{"formula": "Mo7NbTa4", "sg": "No. 139", "xc": "BEEF-vdW", "remark": "doubtful", "mixing energy relative to TaMo2 and TaNb2 in the P4/mmm structure [meV atom⁻¹]": -33.37}